{"formula": "Zr3PdAu5Al3", "sg": "Imm2", "xc": "HSEsol+SOC", "electronic density of states near the Fermi level (within about 0.4 eV) [states/eV per atom]": 0.240}
{"formula": "Ba2MgZnGe2", "sg": "P-4m2", "xc": "HSE06", "electronic density of states near the Fermi level (within about 0.4 eV) [states/eV per atom]": 0.094, "mixing energy relative to BaMgGe and BaZnGe in the P4/nmm structure [meV atom⁻¹]": 5.306}
{"formula": "V2Co", "sg": "I4/mcm", "xc": "WC", "electronic density of states near the Fermi level (within about 0.4 eV) [states/eV per atom]": 1.199}
{"formula": "Sr8Co3Ru", "sg": "Pm-3m", "xc": "HSE06", "electronic density of states near the Fermi level (within about 0.4 eV) [states/eV per atom]": 0.480, "spin polarization ratio near the Fermi energy [%]": -3.15, "maximum local spin moment [Bohr magnetons]": 2.101}
{"formula": "VZn3", "sg": "Fmmm", "xc": "BLYP", "electronic density of states near the Fermi level (within about 0.4 eV) [states/eV per atom]": 0.675, "spin polarization ratio near the Fermi energy [%]": 55.99, "maximum local spin moment [Bohr magnetons]": 2.184}
{"formula": "Ba3Lu2O7", "sg": "I4/mmm", "case": "at 3 GPa", "xc": "rev-vdW-DF2", "electronic density of states near the Fermi level (within about 0.4 eV) [states/eV per atom]": 0.876}
{"formula": "Y4InGa3Se2", "sg": "Pm", "xc": "LDA", "electronic density of states near the Fermi level (within about 0.4 eV) [states/eV per atom]": 0.249}
{"formula": "HfAg", "sg": "P4/nmm", "xc": "r2SCAN", "electronic density of states near the Fermi level (within about 0.4 eV) [states/eV per atom]": 0.484, "frequency of the highest optical mode at Γ in the computed cell [cm-1]": 163.4}
{"formula": "WCr2O8", "sg": "P-3m1", "case": "same cell size and shape as WMo2O8", "xc": "rVV10", "electronic density of states near the Fermi level (within about 0.4 eV) [states/eV per atom]": 0.361}
{"formula": "Sn2MnTe4", "sg": "C2/m", "xc": "rev-vdW-DF2+SOC", "electronic density of states near the Fermi level (within about 0.4 eV) [states/eV per atom]": 0.483, "maximum local spin moment [Bohr magnetons]": 3.794, "maximum absolute local orbital moment [Bohr magnetons]": 0.056}
{"formula": "delta-TiCu", "xc": "HSE06", "remark": "doubtful: the cells may be in different spin or electronic states, so their differences needn't come from the stated change", "electronic density of states near the Fermi level (within about 0.4 eV) [states/eV per atom]": 0.924}
{"formula": "SrMgZnAgSi2", "sg": "Cm", "xc": "PBEsol", "electronic density of states near the Fermi level (within about 0.4 eV) [states/eV per atom]": 0.339, "mixing energy relative to SrMgAg2Si2 and SrMgZn2Si2 in the P-3m1 structure [meV atom⁻¹]": 8.836}
{"formula": "Ru2ZrGe", "sg": "P4/mmm", "xc": "HSEsol", "electronic density of states near the Fermi level (within about 0.4 eV) [states/eV per atom]": 0.124, "frequency of the highest optical mode at Γ in the computed cell [cm-1]": 295.0}
{"formula": "Cu4SnPbSe6", "sg": "Cm", "xc": "r²SCAN+rVV10", "electronic density of states near the Fermi level (within about 0.4 eV) [states/eV per atom]": 0.378}
{"formula": "Co2CuAl2", "sg": "Cm", "xc": "r2SCAN", "electronic density of states near the Fermi level (within about 0.4 eV) [states/eV per atom]": 0.507, "spin polarization ratio near the Fermi energy [%]": -34.35, "maximum local spin moment [Bohr magnetons]": 1.603}
{"formula": "IrSn", "sg": "Pnma", "case": "on the lattice of IrGe", "xc": "HSE06", "electronic density of states near the Fermi level (within about 0.4 eV) [states/eV per atom]": 0.349}
{"formula": "Hf3ZnCd2Ga6", "sg": "C2/m", "xc": "PBEsol", "electronic density of states near the Fermi level (within about 0.4 eV) [states/eV per atom]": 0.306, "arithmetic mean of the Voigt and Reuss shear moduli [GPa]": 57.14, "aggregate Young's modulus Y (VRH) [GPa]": 145.9, "frequency of the highest optical mode at Γ in the computed cell [cm-1]": 205.0, "mixing energy relative to HfZnGa2 and HfCdGa2 in the P4/mmm structure [meV atom⁻¹]": 7.611, "Poisson's ratio νH in the Hill approximation": 0.277}
{"formula": "ordered Nb3Mo1.5W0.5", "sg": "Amm2", "xc": "r2SCAN", "electronic density of states near the Fermi level (within about 0.4 eV) [states/eV per atom]": 0.844, "frequency of the highest optical mode at Γ in the computed cell [cm-1]": 241.7, "mixing energy relative to Nb3Mo2 and Nb3W2 in the I4/mmm structure [meV atom⁻¹]": 0.464}
{"formula": "TiW2N3", "sg": "R32", "xc": "SCAN", "electronic density of states near the Fermi level (within about 0.4 eV) [states/eV per atom]": 0.321}
{"formula": "Ti2Ir3RhSn2", "sg": "C222", "xc": "HSE06", "electronic density of states near the Fermi level (within about 0.4 eV) [states/eV per atom]": 0.146, "frequency of the highest optical mode at Γ in the computed cell [cm-1]": 316.7, "mixing energy relative to TiRh2Sn and TiIr2Sn in the I4/mmm structure [meV atom⁻¹]": -6.200}
{"formula": "HfTaPdSi2", "sg": "Cm", "xc": "BEEF-vdW", "electronic density of states near the Fermi level (within about 0.4 eV) [states/eV per atom]": 0.348, "mixing energy relative to Hf2PdSi2 and Ta2PdSi2 in the Immm structure [meV atom⁻¹]": -16.38}
{"formula": "FeCo2InGa3", "sg": "C2/m", "xc": "PBEsol", "remark": "doubtful", "electronic density of states near the Fermi level (within about 0.4 eV) [states/eV per atom]": 0.551, "spin polarization ratio near the Fermi energy [%]": -8.06, "maximum local spin moment [Bohr magnetons]": 0.793, "mixing energy relative to FeCo2In4 and FeCo2Ga4 in the I4/mmm structure [meV atom⁻¹]": 52.49}
{"formula": "SrCaY2Au4Zn4", "sg": "C2/m", "xc": "HSE06", "remark": "doubtful: the average over energy may be far from the value at the Fermi level itself, and can even change the other way", "electronic density of states near the Fermi level (within about 0.4 eV) [states/eV per atom]": 0.522}
{"formula": "TaNb5S6", "sg": "P-31m", "case": "(0001) biaxial strain, ε = +1%", "xc": "r2SCAN", "electronic density of states near the Fermi level (within about 0.4 eV) [states/eV per atom]": 0.599, "energy difference ΔE with respect to the unstrained lattice [meV atom⁻¹]": 2.599, "avg. in-plane stress (+ = tension) [GPa]": 2.899}
{"formula": "Sc2PN", "sg": "P4/mmm", "xc": "LDA", "electronic density of states near the Fermi level (within about 0.4 eV) [states/eV per atom]": 0.097, "frequency of the highest optical mode at Γ in the computed cell [cm-1]": 482.7}
{"formula": "BaSr2ZrAl2O9", "sg": "P-3m1", "xc": "HSE12+SOC", "electronic density of states near the Fermi level (within about 0.4 eV) [states/eV per atom]": 0.355}
{"formula": "MnHfSb2", "sg": "P-3m1", "xc": "PBEsol+SOC", "electronic density of states near the Fermi level (within about 0.4 eV) [states/eV per atom]": 0.567, "maximum local spin moment [Bohr magnetons]": 3.620, "maximum absolute local orbital moment [Bohr magnetons]": 0.030}
{"formula": "Re4S4Te3Se", "sg": "R3m", "xc": "vdW-DF3-opt1", "electronic density of states near the Fermi level (within about 0.4 eV) [states/eV per atom]": 0.197, "mixing energy relative to ReSTe and ReSSe in the F-43m structure [meV atom⁻¹]": 10.58}
{"formula": "ZrTa2Rh9", "sg": "P-3m1", "case": "+2% axial strain in the [11-20] direction", "xc": "optB86b-vdW", "electronic density of states near the Fermi level (within about 0.4 eV) [states/eV per atom]": 0.722}
{"formula": "Ag4CuAu3Sb4", "sg": "I-42m", "xc": "PBEsol+D3", "electronic density of states near the Fermi level (within about 0.4 eV) [states/eV per atom]": 0.305}
{"formula": "W3Te4", "sg": "P63/m", "case": "-1.5% axial strain in the [1-100] direction", "xc": "PBEsol", "electronic density of states near the Fermi level (within about 0.4 eV) [states/eV per atom]": 0.568, "energy difference ΔE with respect to the unstrained lattice [meV atom⁻¹]": 1.632, "uniaxial tensile stress (negative in compression) [GPa]": -1.527}
{"formula": "Mg5CdIr4Ag2", "sg": "I4/mmm", "xc": "LDA", "electronic density of states near the Fermi level (within about 0.4 eV) [states/eV per atom]": 0.393}